GGA-PBEsol run on low-cristobalite SiO2(101) (single-silanol coverage: 4.9 nm⁻²), band of the C-C stretch of CH2 bonded to two C (mixed with the rock of CH2 bonded to two C; wag of CH2 bonded to two C; the highest in wavenumber of 4 such; one mode per cell) at the reacting site after the step O-H* + Ir(EtCp)(cod) → O-Ir(cod)* + EtCpH (cod = 1,5-cyclooctadiene), 1.6 nm² supercell (remark: not checked against measurements; another conformer than in r2SCAN+rVV10; the product may have lower forms) finished: integrated IR absorption intensity per cell, polarised along the surface normal = 7.2 km/mol